DFT results

formula  case  functional  remark  result
surface reaction CH3OH_ads → CH2OH_ads + H_ads on single-crystal Mo(111)  -  r²SCAN+rVV10//rev-vdW-DF2  not checked against measurements  reaction energy (each species adsorbed separately) -0.47 eV
Si3N4(0001) (β phase) covered by NH2 at 6.0 per nm² and NH at 6.0 per nm²  etch step (*N)2SiF2 + H(g) → (*N)SiF2• + *NH (H• breaking the Si-N back bond, from the N side; once the site has reacted with 1 HF; the site also has a dative bond to *NH2), 1.50 nm² cell  RPBE//r²SCAN+rVV10  not checked against measurements; its electronic state is in doubt  reaction energy (from the separated reactants to the product) 0.27 eV